DFT results

Cr₂Mn₂NbTa [Imm2, orthorhombic], at the lattice parameters of TaNbV₂Cr₂ by v2-sregTM → net magnetization 0.4 μB per atom
Ca2Au2STeF2 [P4mm] by HSE12s → calculated band gap E_g 0.8 eV
HfGaS2 [R-3m] by optB88-vdW → cell volume per atom 24 Å³/atom
C₅H₅Br₂N [Pca2₁, orthorhombic], pressure: 3 GPa by GW (G0W0@r²SCAN) → calculated direct band gap 4.708 eV